DFT results

r2SCAN meta-GGA predicts that Nb3MgBi6O18 [P1] has a modulus of rigidity of 49.4 GPa, an elastic modulus (E) of 120 GPa, a Poisson's ratio of 0.22, a calculated density of 7.90 g/cm³, a K of 69.7 GPa and a universal elastic anisotropy index of 0.42.